Compound & System & Method & Remark & Result \\
\hline
gold cluster containing 3 atoms, supported on platinum(111) & most stable three-dimensional or standing geometry & r2SCAN+rVV10 & the program warned about an electronic state & shortest Au-Au distance in the cluster 2.60 angstrom; distance to the nearest surface Pt atom 2.64 angstrom; overall charge state of the cluster from Bader charge analysis 0.01 e; net Hirshfeld spin moment of the cluster 0.0 Bohr magnetons; energy to detach the cluster from the support with its shape held frozen (positive if bound) 5.87 eV \\
a 6-atom Au cluster on Si(111), with one CH3 on each top Si atom & lowest heaped or upright form & r2SCAN+rVV10 & - & shortest Au-Au distance in the cluster 2.59 angstrom; distance to the nearest surface H atom 2.49 angstrom; overall charge state of the cluster from Bader charge analysis -0.08 e; net Hirshfeld spin moment of the cluster 0.0 Bohr magnetons; energy to detach the cluster from the support with its shape held frozen (positive if bound) 0.90 eV \\
α-Al$_{2}$O$_{3}$(0001)-supported Au_4 cluster (bare support) & most stable three-dimensional or standing geometry & r2SCAN+rVV10 & - & shortest Au-Au distance in the cluster 2.52 angstrom; distance to the nearest surface O atom 2.18 angstrom; overall charge state of the cluster from Bader charge analysis -0.27 e; net Hirshfeld spin moment of the cluster 0.0 Bohr magnetons; energy to detach the cluster from the support with its shape held frozen (positive if bound) 3.36 eV \\
Au3 cluster adsorbed on the bare (100) surface of distorted cubic TaN & most stable three-dimensional or standing geometry & DFT (PBEsol) & a soft, vacancy-free slab, unlike the real crystal & shortest Au-Au distance in the cluster 2.63 angstrom; distance to the nearest surface Ta atom 2.58 angstrom; overall charge state of the cluster from Bader charge analysis -1.11 e; net Hirshfeld spin moment of the cluster 0.0 Bohr magnetons; energy to detach the cluster from the support with its shape held frozen (positive if bound) 4.83 eV \\
Au6 cluster adsorbed on the bare TiN(111) surface with Ti termination & most stable three-dimensional or standing geometry & DFT (PBEsol) & the slab's magnetism may be an artefact & shortest Au-Au distance in the cluster 2.75 angstrom; distance to the nearest surface Ti atom 2.60 angstrom; overall charge state of the cluster from Bader charge analysis -3.91 e; net Hirshfeld spin moment of the cluster 0.0 Bohr magnetons; energy to detach the cluster from the support with its shape held frozen (positive if bound) 16.96 eV \\
a 4-atom Au cluster on Ru(0001), with a full layer of H in fcc hollows & lowest flat-lying form & r2SCAN+rVV10 & - & shortest Au-Au distance in the cluster 2.72 angstrom; distance to the nearest surface H atom 2.02 angstrom; overall charge state of the cluster from Bader charge analysis -0.23 e; net Hirshfeld spin moment of the cluster 0.0 Bohr magnetons; energy to detach the cluster from the support with its shape held frozen (positive if bound) 4.55 eV \\
Au_4/α-cristobalite SiO$_{2}$(101), F coverage 4.9 per nm² & most stable three-dimensional or standing geometry & r2SCAN+rVV10 & - & shortest Au-Au distance in the cluster 2.49 angstrom; distance to the nearest surface F atom 2.40 angstrom; overall charge state of the cluster from Bader charge analysis 0.03 e; net Hirshfeld spin moment of the cluster 0.0 Bohr magnetons; energy to detach the cluster from the support with its shape held frozen (positive if bound) 0.97 eV \\
gold cluster containing 3 atoms, supported on silver(111) & most stable horizontal arrangement & r2SCAN+rVV10 & - & shortest Au-Au distance in the cluster 2.69 angstrom; distance to the nearest surface Ag atom 2.70 angstrom; overall charge state of the cluster from Bader charge analysis -0.67 e; net Hirshfeld spin moment of the cluster 0.0 Bohr magnetons; energy to detach the cluster from the support with its shape held frozen (positive if bound) 6.18 eV \\